First-principles data

Crystal; Case; Method; Remark; Result
hydroxylated α-Al2O3(0001) with a bridging OH density of 15.3 nm⁻²; "band of the antisymmetric Mo-O stretch of O bonded to two Al and Mo (mixed with the skeletal bend at Al bonded to six O; 2 modes per cell) at the reacting site after the step O-H* + (O)2MoF4* → (O)3MoF3* + HF (earlier: MoF6 binds at O-H and loses F as HF, then the grafted group loses F as HF to another O-H), 1.4 nm² cell"; r2SCAN+rVV10; "such values missed their lab check in r2SCAN+rVV10; the product may have lower forms; less sure, as it couples to atoms that were held"; "lowest harmonic frequency in the band 734 1/cm; highest harmonic frequency in the band 743 1/cm; band position in the harmonic approximation with the electric vector perpendicular to the surface 734 1/cm; ω_harm (E ∥ surface) 740 1/cm"
Si0.5Ge0.5(100) decorated with OH on each dimer's Si atom and H on its Ge atom, zigzag along the row; "band of the Si-O stretch of OH bonded to Si (mixed with the bend of OH bonded to Si; motion of the slab's own bonds; the higher in wavenumber of 2 such; 2 modes per cell) at the reacting site before the step O-H* + SiMe3(NMe2) → O-SiMe3* + HNMe2, 1.2 nm² cell"; r2SCAN+rVV10; one random arrangement of the alloy; "lowest harmonic frequency in the band 883 1/cm; highest harmonic frequency in the band 888 1/cm"
bare Ir(111); band of the C-H stretch of CH bonded to two C and Ir (2 modes per cell) at the reacting site after the step Pt(MeCp)Me3 → Pt(MeCp)Me2* + Me*, 1.0 nm² cell; r2SCAN+rVV10; "such values missed their lab check in r2SCAN+rVV10; other bonds also changed, which the equation doesn't show; the product may have lower forms"; "lowest harmonic frequency in the band 3025 1/cm; highest harmonic frequency in the band 3036 1/cm"
hydroxylated (-111) surface of monoclinic HfO2 with 2.3 terminal OH/nm² and 2.3 bridging OH/nm²; "band of the antisymmetric Si-C stretch of CH3 bonded to Si (mixed with the rock of CH3 bonded to Si; 2 modes per cell) at the reacting site after the step O-H* + SiMe3Cl → O-SiMe3* + HCl, 1.3 nm² cell"; r2SCAN+rVV10; "such values missed their lab check in r2SCAN+rVV10; the product may have lower forms"; "lowest harmonic frequency in the band 676 1/cm; highest harmonic frequency in the band 691 1/cm"
bare Al(111) surface; "band of the skeletal bend at C bonded to Mo and O (mixed with the skeletal bend at Mo bonded to three Al and five C; the 2nd highest in wavenumber of 4 such; 4 modes per cell) at the reacting site after the step Mo(CO)6 → Mo(CO)5* + CO*, 1.1 nm² cell"; r2SCAN+rVV10; "such values missed their lab check in r2SCAN+rVV10; the product may have lower forms"; "lowest harmonic frequency in the band 471 1/cm; highest harmonic frequency in the band 509 1/cm"
a-Si3N4 with NH2 and NH surface densities of 4.3 and 4.3 nm⁻²; "band of the rock of CH3 bonded to Si (the highest in wavenumber of 4 such; 3 modes per cell) at the reacting site after the step N-H* + SiMe3(NMe2) → N-SiMe3* + HNMe2, 1.2 nm² cell"; r2SCAN+rVV10; "such values missed their lab check in r2SCAN+rVV10; one small patch, and a learned potential made the glass; the product may have lower forms"; "lowest harmonic frequency in the band 836 1/cm; highest harmonic frequency in the band 873 1/cm; band position in the harmonic approximation with the electric vector perpendicular to the surface 870 1/cm; ω_harm (E ∥ surface) 853 1/cm"
hydroxylated (101) face of α-cristobalite SiO2 with 4.9 OH nm⁻² present as single silanols; band of the C-H stretch of CH bonded to two C and Hf (10 modes per cell) at the reacting site before the step O-Hf(C5H5)2Cl* + H2O → O-Hf(C5H5)2(OH)* + HCl (earlier: HfCp2Cl2 binds at O-H and loses Cl as HCl), 1.6 nm² cell; r2SCAN+rVV10; such values missed their lab check in r2SCAN+rVV10; "lowest harmonic frequency in the band 3205 1/cm; highest harmonic frequency in the band 3262 1/cm; band position in the harmonic approximation with the electric vector perpendicular to the surface 3237 1/cm; ω_harm (E ∥ surface) 3231 1/cm"
Si (001) (2×1 phase, H-capped elsewhere); band of the antisymmetric Ge-H stretch of GeH3 bonded to Ge (2 modes per cell) at the reacting site after the step Ge2H6(g) → Ge2H5* + H* (at the two atoms of one dimer (bare Si and bare Si)), 2.4 nm² cell; r2SCAN+rVV10; the product may have lower forms; "lowest harmonic frequency in the band 2144 1/cm; highest harmonic frequency in the band 2153 1/cm; band position in the harmonic approximation with the electric vector perpendicular to the surface 2146 1/cm; ω_harm (E ∥ surface) 2151 1/cm"
bare W(110) surface; "band of the C-C stretch of CH bonded to two C and W (mixed with the bend of CH bonded to two C and three W; the lower in wavenumber of 2 such; 2 modes per cell) at the reacting site after the step RuCp2 → Ru(C5H5)* + C5H5*, 1.1 nm² cell"; r2SCAN+rVV10; "such values missed their lab check in r2SCAN+rVV10; the product may have lower forms"; "lowest harmonic frequency in the band 924 1/cm; highest harmonic frequency in the band 957 1/cm"
bare Cu(111) surface; band of the C-H stretch of CH bonded to two C and Cu (4 modes per cell) at the reacting site after the step RuCp2 → Ru(C5H5)* + C5H5*, 0.9 nm² cell; r2SCAN+rVV10; "such values missed their lab check in r2SCAN+rVV10; the product may have lower forms"; "lowest harmonic frequency in the band 3162 1/cm; highest harmonic frequency in the band 3187 1/cm"
bare Mo(110) surface; "band of the rock of CH3 bonded to C (mixed with the wag of CH2 bonded to C and Zn; the 4th highest in wavenumber of 5 such; 2 modes per cell) at the reacting site after the step ZnEt2 → ZnEt* + Et*, 1.1 nm² cell"; r2SCAN+rVV10; "such values missed their lab check in r2SCAN+rVV10; the product may have lower forms"; "lowest harmonic frequency in the band 934 1/cm; highest harmonic frequency in the band 948 1/cm"